DFT results

the reaction CH2C(CH2)CHO* + O* → CH2C(CH2)CO* + OH* on Ru(10-11) by optB88-vdW//rev-vdW-DF2 (remark: the same calculation in rev-vdW-DF2 missed its lab check) => activation energy E<sub>a</sub> (reference: reactants adsorbed separately) 1.43 eV
Langmuir–Hinshelwood step MoO<sub>2</sub>Cl<sub>2</sub>* + H* → MoO<sub>2</sub>Cl* + HCl* on the (110) surface of Mo precovered with 5.3 H per nm², 1.12 nm² cell by rev-vdW-DF2 (remark: this method missed its lab check on clean surfaces' barriers; it may split as it lands; only an estimate, as no saddle converged) => activation energy E<sub>a</sub> (reference: reactants adsorbed separately) 2.94 eV